Computed values

compound & system & functional & remark & initial-state ΔBE(O 1s) vs. the O mean in the defect-free film [eV] & initial-state O 1s core-level binding energy shift relative to the same atom in the defect-free structure [eV] \\
\hline
amorphous InGaZnO4 of low density (4.75 g/cm³) & O atom (bonded to 1 In and 2 Ga; 3.08 Å from the defect) at an O vacancy (charge 0; the missing O was bonded to 1 In, 1 Ga and 1 Zn; nearest metals In at 1.7 Å, Ga at 1.7 Å, Zn at 2.4 Å, Ga at 3.0 Å and Zn at 3.7 Å) & r²SCAN & not checked against measurements; a learned potential made the glass; with the core hole its sign may differ & 0.01 & -0.10 \\